DFT results

HSE run on Hf2MoIn (P4/mmm) (remark: doubtful: it includes the strain energy of another functional's geometry) finished: formation energy = -0.29 eV/atom